Calculated properties

Br adatom defect in free-standing monolayer WSe$_2$ (2H phase) by r²SCAN+rVV10 (remark: not checked against measurements) → E$_{form}$ of the neutral state, Br-rich limit (μ_Br = bulk Br) 0.65 eV